With r2SCAN meta-GGA, we obtain for Al4GdNi (Cmcm) an elastic modulus c44 of 56.0 GPa, an elastic modulus c55 of 88.1 GPa and an elastic modulus c66 of 73.0 GPa. Calculations on B3HfTa (Cmcm) with r2SCAN meta-GGA yield an elastic modulus c11 of 485 GPa, an elastic modulus c12 of 146 GPa, an elastic modulus c13 of 158 GPa, an elastic modulus c22 of 613 GPa, an elastic modulus c23 of 96.2 GPa and an elastic modulus c33 of 596 GPa. With r2SCAN meta-GGA, we obtain for body-centered cubic Nd (remark: elastically unstable) an elastic modulus c11 of 29.0 GPa, an elastic modulus c12 of 34.7 GPa and an elastic modulus c44 of 16.2 GPa. Calculations on BaCu4S4 (I4/m) with r2SCAN meta-GGA yield an elastic modulus c16 of -10.8 GPa. With r2SCAN meta-GGA, we obtain for Au3Ca2InZn4 (P-4m2) an elastic modulus c11 of 79.0 GPa, an elastic modulus c12 of 69.2 GPa, an elastic modulus c13 of 70.4 GPa, an elastic modulus c33 of 114 GPa, an elastic modulus c44 of 22.6 GPa and an elastic modulus c66 of 22.8 GPa. Calculations on C16H8S4Se4 (P-1) with r²SCAN+rVV10 yield an elastic modulus c45 of 1.1 GPa, an elastic modulus c46 of -0.2 GPa and an elastic modulus c56 of -0.6 GPa. Calculations on C8H8Br2 (P21/c) with r²SCAN+rVV10 yield an elastic modulus c46 of -0.7 GPa. With r²SCAN+rVV10, we obtain for AlBa2S5Sb (Pnma) an elastic modulus c44 of 30.3 GPa, an elastic modulus c55 of 17.2 GPa and an elastic modulus c66 of 14.7 GPa. With r²SCAN+rVV10, we obtain for CrPdTe4 (C2/m) an elastic modulus c46 of -8.1 GPa. Calculations on Ag2GaSe2S (Cc) with r2SCAN meta-GGA yield an elastic modulus c44 of 8.0 GPa, an elastic modulus c55 of 12.0 GPa, an elastic modulus c66 of 14.7 GPa, an elastic modulus c15 of 5.8 GPa, an elastic modulus c25 of -4.7 GPa and an elastic modulus c35 of -1.9 GPa. Calculations on Ca2Ni (Pnma) with r²SCAN+rVV10 yield an elastic modulus c44 of 6.7 GPa, an elastic modulus c55 of 15.3 GPa and an elastic modulus c66 of 22.7 GPa. With r²SCAN+U, we obtain for F3RbV (Pm-3m) an elastic modulus c11 of 159 GPa, an elastic modulus c12 of 33.4 GPa and an elastic modulus c44 of 30.8 GPa. With r²SCAN+rVV10, we obtain for Hf2VTe4 (C2/m) an elastic modulus c46 of 10.9 GPa. With r²SCAN+rVV10, we obtain for La3ScS6 (R-3) an elastic modulus c15 of 4.0 GPa. Calculations on AsK3S11Ta2 (Cc) with r2SCAN meta-GGA yield an elastic modulus c11 of 42.2 GPa, an elastic modulus c12 of 9.5 GPa, an elastic modulus c13 of 16.6 GPa, an elastic modulus c22 of 24.5 GPa, an elastic modulus c23 of 9.4 GPa and an elastic modulus c33 of 27.4 GPa. With r2SCAN meta-GGA, we obtain for alpha-AgSO4 (C2/c) an elastic modulus c44 of 12.4 GPa, an elastic modulus c55 of 16.8 GPa, an elastic modulus c66 of 14.8 GPa, an elastic modulus c15 of -0.2 GPa, an elastic modulus c25 of -1.7 GPa and an elastic modulus c35 of -5.2 GPa.